| Formula | Space group | Method | Theoretical density [g/cm³] | Decomposition energy ΔE_d (compound minus competing phases) [meV/atom] |
|---|---|---|---|---|
| SrY2Fe2O7 | P42/mnm | r²SCAN+U | 5.50 | 3 |